First-principles data

compound, symmetry, system, theory, result
orthorhombic ReCa3N3, "Cmcm, #63", -, r2SCAN meta-GGA, "vF (rms) 2.19 10⁵ m/s; ωp,a 1.56 eV; ħω_p,b 1.57 eV; plasma energy along the c direction 1.65 eV"
monoclinic AlMo2Ge3, "C2, #5", -, "Meep, on r2SCAN", extinction ratio of the wire-grid polariser at a wavelength of 365 nm 53.0 dB; wire-grid transmittance T at λ = 365 nm 56 %
MgInN2, I-42d, (112) surface, r2SCAN+rVV10, surface formation energy 0.61 J/m2
hexagonal BeS, "P6_3mc, #186", -, r2SCAN meta-GGA, maximum directional lattice thermal conductivity at 300 K from the Boltzmann transport equation with r2SCAN 116.90 W m⁻¹ K⁻¹
Cu6Mn13Ga5Te24, C222, -, "a learned potential, at 300 K with vibrations, on a structure that the potential relaxed and DFT didn't", volume at 300 K from a machine-learned potential including vibrational effects 29.62 Å^3/atom
rhombohedral LiAsSe2(10-17) surface, "R-3m, #166", -, r2SCAN+rVV10, surface formation energy 0.39 J/m2
trigonal Zr4CN3, "P3m1, #156", -, r2SCAN meta-GGA, enthalpy of formation -1.70 eV atom⁻¹
rhombohedral SnHgAgBa4Sb, "R3m, #160", -, r2SCAN+rVV10, enthalpy of formation -0.81 eV atom⁻¹
α-HgS, "P3_121, #152", -, r2SCAN meta-GGA, magnetic moment per atom 0.00 μB/atom
Mg4Cu15Ag5CdZn15, R-3m, -, r2SCAN meta-GGA, bulk elastic modulus 111 GPa
orthorhombic HgSrBaGe, "Imma, #74", -, Boltzmann equation in r2SCAN, "off-diagonal share of the lattice thermal conductivity at 300 K from r2SCAN Boltzmann transport 7.16 %; average frequency-normalised phonon linewidth at 300 K (Boltzmann transport, r2SCAN) 2.34 %"
tetragonal Sr2TeF2, "I4/mmm, #139", -, r2SCAN meta-GGA, bulk elastic modulus 51 GPa